Within WC, tetragonal CuZrHf (I4mm, #107) is found to have a ΔHf of -0.14 eV per atom.

Within PBEsol, tetragonal AlScN₂ (I4₁/amd, #141) (P = 12 GPa) is found to have a V/N of 9.4 Å³ per atom.